Calculated properties

a silicon vacancy (V_Si) in the vicinity of the Si(110)-SiO2 interface (4.7 Å into the Si from interface 1, at a site bonded to 4 Si) was studied in r²SCAN (remark: one site in one model; shallow levels aren't counted), where its equilibrium charge state at EF = E_VBM of Si equals 0.00 e and its most stable charge state for a Fermi level at the Si conduction-band edge equals -1 e.